Pd2PtNi5 [Cmmm] by DFT (PBEsol) => magnetization M 0.54 Bohr magnetons per atom
MnFeCo20Ni2 [Amm2] by DFT (PBEsol) (remark: doubtful) => magnetization M 1.29 Bohr magnetons per atom
MnRuBi2P2 [Pm] by HSE06 hybrid DFT => magnetization M 0.61 Bohr magnetons per atom
HoMn2Si2 [I4/mmm] by DFT (PBEsol) => magnetization M 1.44 Bohr magnetons per atom [experimental value: saturation moment per atom 1.33 μB (ThCr2Si2 type, powder, 4.2 K, at 20 kOe, Faraday method)]